Calculated properties

Task: estimate the hybrid DFT (HSE06) result for MgVO3 (space group Cmcm) (+1.6% biaxial strain in the (100) plane).
Answer: maximum first-shell bond length around vanadium 1.639 Å and relative change in the (100) interplanar spacing -0.717 %

Q: What does DFT (r2SCAN) give for VRh (space group Cmmm) (+1.5% biaxial strain in the (100) plane)?
A: The maximum first-shell bond length around vanadium is 2.830 Å and the relative change in the (100) interplanar spacing is -1.345 %.

Task: estimate the DFT (r2SCAN) result for NbVB8 (space group C2/m) (at 3 GPa).
Answer: maximum first-shell bond length around vanadium 2.312 Å and dilatation ΔV/V -1.183 %